## InGaN2 (R3m), V_Ga (q = 0) center, periodic cell with 28 atoms
r2SCAN+D3(BJ) results
total magnetization of the cell: 3 μB
max. atomic spin moment ms: 0.260 μB

## InS, I substituting for S in a sheet, 1 in 18
PBEsol results
lattice parameter along the a axis: 3.879 Å
distance between the outermost atomic planes: 5.492 Å
average distance from the impurity site to the 3 nearest atoms: 2.969 Å
areal strain based on area per atom: 1.897 %

## SnGe7 (P3m1), V_Ge (q = 0) center (site 6 of 7), periodic cell with 32 atoms
HSEsol results
remark: doubtful: the moment doesn't fit the electron count, so bands are partly filled on this k-mesh
calculated energy of the lowest unoccupied state relative to the highest occupied state: 0.000 eV
total magnetization of the cell: 1.446 μB
max. atomic spin moment ms: 0.131 μB

## Al5InAs2P4 (P1)
GFN1-xTB (tight binding) results
GH: 30.23 GPa
E_VRH: 78.82 GPa
maximum zone-centre phonon frequency ω_max of the modelled cell: 407.7 cm⁻¹
enthalpy of mixing ΔH_mix from the Cm end members Al5InP6 and Al5InAs6: -23.87 meV per atom

## Pt6NiIrSi8 (Cm)
PET-OMat-S (machine-learned potential) results
volume per atom: 14.8 Å³/atom

## kesterite Ag2ZnSiSe4, (100) surface plane, 6.0-Å-thick slab
PBE results
surface energy γ: 0.34 J m-2

## MnFe2 (Fmmm), (001) surface plane, 17.8-Å-thick slab
PBEsol results
surface energy γ: 2.91 J m-2

## CaCl2, thin (001)-oriented layer, approximately 10 Å thick
r2SCAN results
ionization energy: 7.10 eV

## C15b Laves phase MgCu4Sn
r2SCAN results
lattice parameter along the a axis: 6.990 Å
lab value: a = 7.044 Å (cubic, ordered Cu2Mg (C15) type, X-ray diffraction)

## HfO2 (P42/nmc), (100) surface, 9.0 Å film
PBE results
CBM depth below vacuum: 1.95 eV
lab value: HfO2 (phase not stated): electron affinity 2.5 eV

## B2O3 (R-3c), nanosheet, 4-layer stack
r2SCAN results
calculated smallest valence-to-conduction band gap at the same k-point: 6.011 eV

## LaGe2TaO8 (I-4m2)
SevenNet-l3i5 (machine-learned potential) results
volume per atom: 13.0 Å³/atom

## Si2CGe (R3m), (11-20) surface, 6.8 Å film
PBE results
surface energy γ: 0.53 J m-2

## CSi3 (Fmm2), (100) surface plane, 8.5-Å-thick slab
PET-OMat-S (machine-learned potential) results
surface energy γ: 1.20 J m-2

## Mg4CdS5 (I-4m2), (100) surface plane, 4.0-Å-thick slab
r2SCAN+rVV10 results
CBM depth below vacuum: 3.11 eV

## TiC (R-3m), +3% biaxial strain in the (111) plane
vdW-DF results
density of states N(E) averaged over approximately EF ± 0.4 eV: 0.155 states/eV per atom

## ZrTiCoSi2 (I-4m2), (100) surface plane, 5.7-Å-thick slab
r2SCAN results
density of states N(E) averaged over approximately EF ± 0.2 eV: 0.470 states/eV per atom
degree of spin polarisation around EF: 6.95 %
max. atomic spin moment ms: 1.308 μB

## RhPt (R-3m), (11-20) surface, 5.5 Å film
PBE results
density of states N(E) averaged over approximately EF ± 0.2 eV: 2.127 states/eV per atom

## TiGeSi (F222)
optB88-vdW results
remark: doubtful: it includes the strain energy of another functional's geometry
enthalpy of formation: -0.37 eV atom⁻¹

## HfZrS4 (C2/m), nanosheet, 3-layer stack
HSE06@PBE results
CBM depth below vacuum: 4.94 eV

## AgCu2Al3 (C2), (100) surface plane, 6.8-Å-thick slab
PET-OMat-S (machine-learned potential) results
surface energy γ: 0.61 J m-2

## CeOS (P3m1)
PBE+D3(BJ) results
remark: without LO-TO splitting
maximum zone-center phonon frequency (no LO-TO splitting): 444 cm⁻¹

## MgBe2As2 (P-3m1), (11-20) surface, 3.8 Å film
PET-OMAD-S (machine-learned potential) results
surface energy γ: 0.69 J m-2

## NaLi3F4 (Pm-3m)
PBEsol results
average high-frequency dielectric constant: 2.006
static refractive index n(0) averaged over directions: 1.416
birefringence (ne − no): 0.000